Formula; Space group; Case; Method; Remark; Result
amorphous In-Ga-Zn-O (In:Ga:Zn = 2:1:1); -; "In atom (bonded to 4 O and 1 H; to 6 O without the defect; 1.97 Å from the defect) at an O vacancy holding two H (charge 0; as two H on metals; the missing O was bonded to 1 In, 2 Ga and 1 Zn; nearest metals Ga at 1.7 Å, Zn at 1.8 Å, In at 2.2 Å, Ga at 3.1 Å and In at 3.7 Å)"; HSE06 on r2SCAN geometries; "such values missed their lab check, which had only other elements; a learned potential made the glass"; ¹¹⁵In C_Q 217 MHz
Ge–H bond of the SiGe model cluster GeH2(SiH3)–H oxidized by aqueous H2O2 in the presence of HF; -; +3 explicit H2O, [preassociated etchant] = 1 M, one-step oxidation; PBE0-D3(BJ)/SMD//B3LYP-D4; "this method missed its lab check; B3LYP-D4 and ωB97M-V disagree, so the saddle may be misplaced; ωB97M-V's barriers for Ge and SiGe are far above those from measured etch rates"; "ΔG‡(25 °C, largest rise from reactants or any earlier minimum) 120.7 kJ mol⁻¹; decadic logarithm of the Eyring–Polanyi rate per bond in s⁻¹ at 25 °C with the pre-formed etchant complex at 1 mol dm⁻³ -8.4"
cubic Al2Au; Fm-3m; vacancy-mediated migration of W, substituting for Al, as a complex with a vacant Al site; RPBE on r2SCAN geometries; -; transition-state tungsten magnetic moment 1.22 Bohr magnetons
amorphous Al2O3 on amorphous SiO2; -; "Si atom (bonded to 1 H at 1.48 Å and 3 O at 1.58 to 1.66 Å; bonded to the added H; 0.2 Å into the amorphous Al2O3 from the interface) at an O vacancy with added 2 H (charge 0; 0.8 Å into the amorphous Al2O3 from the interface) in a stack"; PBEsol ΔSCF on HSE06 geometries; "atoms' shifts narrowly missed their lab check; one small model of the interface; the frozen core made Si's shifts 12% too large in test molecules"; "EB(Si 2p, with defect) − EB(Si 2p, same atom without defect) 0.19 eV; initial-state contribution to the Si 2p core-level shift relative to the same atom without the defect 0.37 eV; contribution of final-state screening to the silicon 2p XPS shift compared with the same atom without the defect -0.18 eV"
O atom in an interstitial position near the boundary between orthorhombic HfO2(100) and amorphous SiO2; -; within amorphous SiO2, 1.2 Å off interface 1, attached to 2 O in charge state q = +2, to 1 Hf and 1 Si in charge state q = -2; HSE; "one site in one model; includes a wider rearrangement of the stack; the defect moves or rebonds away from this site; its depth differs with its charge; this method missed its lab check; includes rebonding"; "vertical level for charge +1 → 0 above the VBM of orthorhombic HfO2 5.56 eV; E_rel (q: +1 → 0, after the vertical transition) 3.77 eV; 1D configuration coordinate offset ΔQ, charge states +1/0 16.6 amu^½ Å"
free-standing (001) slab of polar orthorhombic (Pca21) ZrO2 with 6 cation layers; -; bulk P ∥ c, 1 HF/face taken up in a 27 Å² cell, P+ and P− faces as cut; PBEsol on r2SCAN+rVV10 geometries; "not checked against measurements; the film left that phase as it relaxed, and what it became depends on the search; rough, as the bare film leaves this phase"; E_ads per HF on the clean slab (negative if exothermic) -2.223 eV
a-Ga-Zn-O (cation ratio Ga:Zn = 1:5); -; "O atom (bonded to 4 Zn; 2.74 Å from the defect) at interstitial H (charge -1; as H on metal; nearest metals Zn at 1.6 Å, Zn at 1.7 Å, Zn at 2.4 Å, Zn at 2.4 Å and Zn at 3.0 Å)"; LAK on r2SCAN geometries; "such values missed their lab check; a learned potential made the glass; usually not the lowest form at this charge"; nuclear quadrupole coupling constant C_Q of ¹⁷O -2.38 MHz
InP (space group F-43m) doped with 3.1×10²⁰ cm⁻³ Pb occupying 1.56% of the In sublattice; -; ordered doping with neutral centers, lattice parameters constrained to undoped r2SCAN+rVV10 values, excluding spin-orbit coupling; LAK on r2SCAN geometries; not checked against measurements; "calculated average majority-spin in-gap impurity band energy relative to the VBM 1.13 eV; calculated in-gap impurity band minimum above the VBM (majority spin) 0.89 eV; calculated in-gap impurity band (IB) upper edge for majority spin (VBM = 0) 1.18 eV; occupied fraction of the impurity-derived majority-spin gap states 99 %; Pb contribution to the majority-spin impurity band in the band gap 28 %; weight of the majority-spin in-gap impurity band on the neighbors of Pb 50 %"
bare NiSi(010), in the setting Pnma, whose b is the shortest axis; -; "C atom (in C3H10NSi; bonded to 3 H and Si; one of 3 alike) of reacted SiMe3(NHSiMe3) (split into C3H9Si (on Si) and C3H10NSi (on Si)), coverage 0.44 per nm²"; r2SCAN on r2SCAN+rVV10 geometries; "the thin slab distorts; the surface is metastable, as it has a lower form; other products may be lower; a charge-transfer final state, so the main line may lie higher"; "atoms-in-molecules (AIM) charge on C with the core vacancy present and its charge counted -1.39 e; Bader electrons gained by the adsorbate upon core-hole creation (overestimates the charge transfer) 0.44"
aqueous-phase conversion of [Zn(C10H13N2O8)]⁻ to [Zn(C10H12N2O8)]²⁻ with release of H⁺; -; ligand, in any protonation state: ethylenediaminetetraacetate; ωB97M-V/SMD//B3LYP-D4 with 12 explicit outer waters; "this method missed its lab check; the method's mean absolute error on like measurements is 1.6 log units"; "acidity constant pK_a at 25 °C 5.8; standard reaction free energy ΔG° at 25 °C 33.3 kJ mol⁻¹"
the reaction HCOOH* → HCO* + OH* on Ru(0001) precovered with 3.1 Me-amd per nm²; -; 1.59 nm² cell, Me-amd: N,N'-dimethylacetamidinate; r2SCAN+rVV10//rev-vdW-DF2; "the same calculation in rev-vdW-DF2 missed its lab check on clean surfaces' barriers; an adsorbed state may be short-lived"; Ea,rev (from separately adsorbed products) 1.19 eV
SiH2I2 adsorbed on Ru/Si-terminated CsCl-type RuSi(110) precovered with 12.3 F per nm²; -; 0.97 nm² cell; RPBE//rev-vdW-DF2; "the same calculation in rev-vdW-DF2 missed its lab check on clean surfaces; the surface itself rearranges; the layer rearranges into a lower form than its reference; an adsorbed state may be short-lived; it may split as it lands; the layer has a lower arrangement that the search missed; may include a further rebuilding of the surface"; adsorption energy, with more negative values meaning stronger binding 0.65 eV
one Ga atom on free-standing monolayer 1H-MoS2 with O substituting both S atoms of one column; -; -; HSE06+rVV10 on r2SCAN+rVV10 geometries; the same calculation in r2SCAN+rVV10 missed its lab check; "Eb at the lowest-energy site, relative to the free atom (positive = bound) 1.98 eV; transition-state energy relative to the isolated atom, for passage through the sheet 2.60 eV; most favorable site energy, adatom on the perfect sheet as reference -0.47 eV; transition-state energy of through-layer migration, adatom on the pristine layer as reference 4.11 eV"
rutile SnO2; -; In_Sn-Sb_Sn associate, charge +1, spin 1/2, about Cs symmetry, nucleus: Sn with 6 O at 1.99 to 2.15 Å, 2.15 Å from the atom with the most spin; HSE; -; "spin-up minus spin-down electron count in the atom's Voronoi cell -0.006 electrons; local s-channel spin population (PAW-sphere projection) -0.003 electrons; p-projected spin magnetization within the atom's PAW sphere -0.006 electrons; Nd↑ − Nd↓ in the atom's PAW sphere -0.003 electrons; f-orbital spin population in the atom's PAW sphere 0.001 electrons"
a-Ga-Zn-O (cation ratio Ga:Zn = 1:1); -; Ga atom (bonded to 4 O at 1.84 to 1.87 Å) (the lower in coupling of 2 such), quenched sample no. 6, free of defects; HSE06 on r2SCAN geometries; "such values missed their lab check; a learned potential made the glass"; ⁷¹Ga quadrupole coupling C_Q (eQV_zz/h) -11.9 MHz
a-Ga-Zn-O (cation ratio Ga:Zn = 5:1); -; O atom (neighbours Ga at 1.79 Å (which has 4 O), Ga at 1.88 Å (4 O), Ga at 1.91 Å (5 O)), no defects, quench #2, broadening = 1 eV, energy calibrated to expt. ZnO peak; r2SCAN with a full core hole; "such values missed their lab check; a learned potential made the glass"; "oxygen K-edge XAS onset (0.25 Mb cross-section threshold) 533.33 eV; centre of gravity of the oxygen K-edge X-ray absorption spectrum over 528–548 eV 538.88 eV; energy of the sole O K-edge XANES peak 534.9 eV"
GaSb; F-43m; under a constant hydrostatic tension of 2 GPa, in tension along [100], other stresses relaxed, stress and strain counted from the hydrostatic state; GGA-PBEsol; -; "true stress σ at a tensile strain of 1% 0.57 GPa; true stress σ at a tensile strain of 2.5% 1.41 GPa; true stress σ at a tensile strain of 5% 2.85 GPa; true stress σ at a tensile strain of 7.5% 4.25 GPa; true stress σ at a tensile strain of 10% 5.57 GPa; true stress σ at a tensile strain of 12.5% 6.81 GPa"
ionization equilibrium [Ba(C6H4O2)(H2O)6] + H2O ⇌ H⁺ + [Ba(C6H4O2)(OH)(H2O)6]⁻ in water; -; ligand, in any protonation state: catecholate; ωB97M-V/SMD//B3LYP-D4 with no outer waters and a literature proton hydration energy; "this method missed its lab check; the method's mean absolute error on like measurements is 4.1 log units"; "acidity constant pK_a at 25 °C 16.4; standard reaction free energy ΔG° at 25 °C 93.6 kJ mol⁻¹"
gaseous AlMe3(NHMe2); -; name: (dimethylamine)trimethylaluminium; binary-encounter-Bethe (BEB) theory on G0W0 levels//ωB97X-D3(BJ); this method missed its lab check; peak total electron-impact ionisation cross-section 22.3 Å²
bixbyite Y2O3; -; Hf_Y-V_O associate, charge 0, spin 1/2, on the Y site with 6 O at a mean 2.28 Å, about C1 symmetry, nucleus: O with 4 Y at 2.22 to 2.29 Å, 4.28 Å from the atom with the most spin; HSE; -; "¹⁷O isotropic hyperfine coupling constant -13.6 MHz; axial component of the ¹⁷O hyperfine tensor, (A∥ − A_iso)/2 -2.83 MHz; eQV_zz/h at the ¹⁷O nucleus -0.80 MHz; EFG asymmetry parameter η 0.52; spin-up minus spin-down electron count in the atom's Voronoi cell 0.053 electrons; local s-channel spin population (PAW-sphere projection) 0.002 electrons"
bixbyite In2O3; Ia-3; Te on O's site, charge +1, spin 1/2, about C1 symmetry, nucleus: In with 6 O at 2.13 to 2.22 Å, 5.51 Å from the atom with the most spin; DD-PBE0 on HSE06 geometries; "this charge is never the stable one; the isotropic part lacks core polarization"; "Fermi contact hyperfine parameter a of ¹¹⁵In 49.5 MHz; axial component of the ¹¹⁵In hyperfine tensor, (A∥ − a_iso)/2 1.63 MHz"
Si0.5Ge0.5(100)-(2×1) slab whose dimer atoms each carry one H; -; "C atom (in C2H6In; bonded to 3 H and In; one of 2 alike) of the adsorbed product of the step Si-H* + InMe3 → Si-InMe2* + CH4, adsorbate coverage of 0.82 per nm²"; r2SCAN+rVV10; "one random arrangement of the alloy; the product may have lower forms"; "bonded C–H distance 1.09 Å; bonded C–In distance 2.17 Å; Δz above the uppermost heavy atom of the adsorbate-free surface 2.7 Å"
amorphous In-Zn oxide (In:Zn = 1:2); -; Zn atom (bonded to 4 O at 1.94 to 2.02 Å), defect-free, quenched sample 6; r²SCAN; "such values missed their lab check; a learned potential made the glass; the sign means little, as η is near 1"; "⁶⁷Zn C_Q 21.3 MHz; EFG asymmetry parameter η 0.97"
α-cristobalite SiO2(101) with a single-silanol density of 4.9 nm⁻²; -; "reaction O-GeI3* + H → O-GeI2* + HI (ligand's removal by a hydrogen atom; following O-H* + GeI4 → O-GeI3* + HI; the grafted Ge is bonded to one O of the surface), slab area 1.63 nm² per cell"; r2SCAN+rVV10; -; ZPE correction to the reaction energy from separated reactants to separated products 0.11 eV